Calculated properties

When (cyclopentadienyl)tris(dimethylamido)hafnium adsorbed on a full inhibitor layer of butanoic acid (bound by nPrCOOH → C4H7O2* + ½ H2; 6.1 per nm²), less one molecule per cell, on bare (111) face of copper (1.48 nm² cell) is calculated with optB88-vdW//r2SCAN+rVV10 (remark: not checked against measurements), the molecular E_ads, negative for exothermic adsorption is -0.83 eV.
When dicarbonyl(cyclopentadienyl)(ethyl)ruthenium adsorbed on a full inhibitor layer of acetic acid (bound by AcOH + OH* → C2H3O2* + H2O; 3.4 per nm²) on amorphous SiO2 with 4.1 OH/nm² (1.45 nm² cell) is calculated with rev-vdW-DF2//r2SCAN+rVV10 (remark: not checked against measurements; one patch of a glass that a learned potential made; the slab has a lower form), the molecular E_ads, negative for exothermic adsorption is -0.65 eV.
We ran optB88-vdW//r2SCAN+rVV10 on RuO4 adsorbed on a full inhibitor layer of 1-hexyne (bound by BuCCH → C6H9* + ½ H2; 6.3 per nm²) on bare (0001) face of ruthenium (1.57 nm² cell) (remark: not checked against measurements; its electronic state is in doubt; the adsorbed precursor is ionized, so this holds only at about one per cell) and found that its molecular E_ads, negative for exothermic adsorption is -0.88 eV.
When H2O adsorbed on a full inhibitor layer of isopropanol (bound by iPrOH → C3H7O* + ½ H2; 4.0 per nm²) on bare (110) face of tungsten (1.48 nm² cell) is calculated with rev-vdW-DF2//r2SCAN+rVV10 (remark: r2SCAN+rVV10 missed its lab check on layers' densities and losses; includes a rearrangement of the surface), the molecular E_ads, negative for exothermic adsorption is -0.43 eV.
When trichloro(cyclopentadienyl)hafnium adsorbed on a full inhibitor layer of acetic acid (bound by AcOH + OH* → C2H3O2* + H2O; 6.7 per nm²) on amorphous HfO2 with 6.7 OH/nm² (1.19 nm² cell) is calculated with optB88-vdW//r2SCAN+rVV10 (remark: not checked against measurements; one patch of a glass that a learned potential made), the molecular E_ads, negative for exothermic adsorption is -1.18 eV.
We ran r2SCAN+rVV10 on MoCl5 adsorbed on a full inhibitor layer of butylamine (bound by BuNH2 → C4H10N* + ½ H2; 5.6 per nm²), less one molecule per cell, on clean TiN(100) (1.78 nm² cell) (remark: not checked against measurements) and found that its molecular E_ads, negative for exothermic adsorption is -3.64 eV.